{"formula": "ordered In₀.₇₅Al₀.₂₅Sb₀.₅As₀.₅", "sg": "#160", "case": "+2.4% biaxial strain in the (0001) plane", "xc": "r2SCAN", "ε⊥ (normal to the (0001) plane) [%]": -1.301}
{"formula": "h-BN", "sg": "#194", "case": "+2.4% biaxial strain in the (0001) plane", "xc": "r2SCAN+rVV10", "ε⊥ (normal to the (0001) plane) [%]": -0.105}
{"formula": "InAl3P2Sb2", "sg": "R3m", "case": "+1% biaxial strain in the (0001) plane", "xc": "HSE06", "ε⊥ (normal to the (0001) plane) [%]": -0.512}
{"formula": "ordered In₀.₈Ga₀.₂P₀.₂As₀.₈", "sg": "#160", "case": "+3% biaxial strain in the (0001) plane", "xc": "r2SCAN", "ε⊥ (normal to the (0001) plane) [%]": -1.587}
{"formula": "Ga₂InSe₂Te", "sg": "#156", "case": "+1.2% biaxial strain in the (0001) plane", "xc": "r2SCAN+D3(BJ)", "ε⊥ (normal to the (0001) plane) [%]": -0.869}
{"formula": "ordered Ga₀.₅Al₀.₅BN₂", "sg": "#160", "case": "+2% biaxial strain in the (0001) plane", "xc": "r2SCAN", "ε⊥ (normal to the (0001) plane) [%]": -0.591}
{"formula": "ordered Ge₀.₁Sn₀.₉", "sg": "#160", "case": "+3% biaxial strain in the (0001) plane", "xc": "r2SCAN", "ε⊥ (normal to the (0001) plane) [%]": -1.439}
{"formula": "NiRu₂", "sg": "#164", "case": "+1.6% biaxial strain in the (0001) plane", "xc": "r2SCAN", "ε⊥ (normal to the (0001) plane) [%]": -0.817}
{"formula": "SeZn", "sg": "#160", "case": "+2% biaxial strain in the (0001) plane", "xc": "HSE06", "ε⊥ (normal to the (0001) plane) [%]": -1.168}
{"formula": "Br₂CsIn", "sg": "#166", "case": "+0.75% biaxial strain in the (0001) plane", "xc": "r2SCAN", "ε⊥ (normal to the (0001) plane) [%]": -1.170}
{"formula": "C₂CdNiO₆", "sg": "#148", "case": "+2% biaxial strain in the (0001) plane", "xc": "HSE06", "ε⊥ (normal to the (0001) plane) [%]": -2.266}
{"formula": "GeS", "sg": "#156", "case": "+1% biaxial strain in the (0001) plane", "xc": "r2SCAN+rVV10", "ε⊥ (normal to the (0001) plane) [%]": -1.141}